| compound | space group | system | functional | remark | bulk modulus [GPa] | experiment |
|---|---|---|---|---|---|---|
| Ga8AsP3Sb4 | C2 | - | PET-OMAD-S (machine-learned potential) | - | 62 | - |
| orthorhombic V2MoWS8 | Pmm2, #25 | - | rVV10 | - | 55 | - |
| tetragonal Nb2MnFeIr2Al2 | P-4m2, #115 | - | PBEsol | - | 236 | - |
| rhombohedral Zr4Ir2Co | R-3m, #166 | - | PET-OMat-S (machine-learned potential) | - | 152 | - |
| orthorhombic InGa4P4Sb | Imm2, #44 | - | PET-MAD-S 1.6+D3(BJ) (machine-learned potential) | - | 71 | - |
| Pd2NiIn | P4/mmm | - | MACE-MPA-0 (machine-learned potential) | - | 129 | - |
| tetragonal TiIrNi2Ge2 | P4mm, #99 | - | PBEsol | - | 199 | - |
| orthorhombic Fe2Co5 | Immm, #71 | - | MACE-MPA-0 (machine-learned potential) | - | 153 | - |
| rhombohedral Mg2LaTaO6 | R-3, #148 | - | HSE06 | - | 163 | - |
| tetragonal CdNbPt2 | P4/mmm, #123 | - | PET-OMAD-S (machine-learned potential) | - | 164 | - |
| cubic ZrPd3 | Pm-3m, #221 | cell parameters taken from YPd3 | rev-vdW-DF2 | doubtful: differences from other cells or methods may come from unequal k-meshes, smearings or other settings | 127 | - |
| monoclinic CoCu2 | P2_1/m, #11 | - | SevenNet-l3i5 (machine-learned potential) | not the ground state | 201 | - |
| rhombohedral LiNbO3 | R3m, #160 | - | HSE06 | - | 137 | LiNbO3 (R3c): bulk modulus 112 GPa |
| ZnSc2O | R-3m | on the lattice of MgSc2O | r2SCAN | - | 54 | - |
| tetragonal Zr3Ta3In2 | I4mm, #107 | cell parameters taken from Ta3Nb3In2 | r2SCAN | - | 180 | - |
| rhombohedral Ca2SrUO6 | R-3, #148 | - | PBEsol | - | 100 | - |
| trigonal NbWS3Se | P3m1, #156 | - | r²SCAN+D3(BJ) | - | 57 | - |
| VZr5C6 | C2/m | - | PET-MAD-S 1.6 (machine-learned potential) | - | 222 | - |
| hexagonal Rb2NaBi | P6_3/mmc, #194 | cell parameters taken from K2NaBi | PET-MAD-S 1.6 (machine-learned potential) | - | 17 | - |
| rhombohedral Sc2In2AlN5 | R-3m, #166 | R-3m atomic arrangement with 25% mixed pairs | MACE-MPA-0 (machine-learned potential) | - | 190 | - |
| tetragonal Sc3Ni2Hg | P4/mmm, #123 | - | r2SCAN | - | 104 | - |
| Cr3FeCo4 | P2/m | - | PET-OMat-S (machine-learned potential) | - | 200 | - |
| tetragonal Os4FeGa5 | P4/mmm, #123 | - | PET-OMat-S (machine-learned potential) | - | 188 | - |
| tetragonal IrPd2 | I4/mmm, #139 | - | r2SCAN | - | 238 | - |
| tetragonal Ca3ScPt4 | P4/mmm, #123 | - | SevenNet-0 (machine-learned potential) | - | 72 | - |
| Co3Pd2Si5 | P4/mmm | - | PET-OMat-S (machine-learned potential) | - | 162 | - |
| tetragonal Cs2ScBr5 | P4/mmm, #123 | - | PBEsol | - | 11 | - |
| Y4SnPTe2 | Imma | - | PET-OMAD-S (machine-learned potential) | - | 67 | - |
| hexagonal KBaMo6S6 | P-6, #174 | - | PET-OMAD-S (machine-learned potential) | - | 47 | - |
| trigonal Sn3Ni2 | P-3m1, #164 | - | PET-OMat-S (machine-learned potential) | - | 79 | - |
| tetragonal ordered Mg0.25Zn0.75Se | P-4m2, #115 | cell parameters taken from CdZn3Se4 | PBEsol | - | 55 | - |
| K2HgGeSe4 | I-42m | - | r2SCAN | - | 24 | - |